First-principles data

wurtzite AlN [P63mc], Ca on Al's site next to O on N's site, charge +1, spin 1/2, about C1 symmetry, nucleus: Al with 4 N at 1.85 to 1.90 Å, 1.9 Å from the atom with the most spin / HSE (remark: the isotropic part lacks core polarization) / smallest-magnitude principal value of the ²⁷Al hyperfine tensor: -26.2 MHz / intermediate-magnitude principal value of the ²⁷Al hyperfine tensor: -28.4 MHz / largest-magnitude principal value of the ²⁷Al hyperfine tensor: -29.2 MHz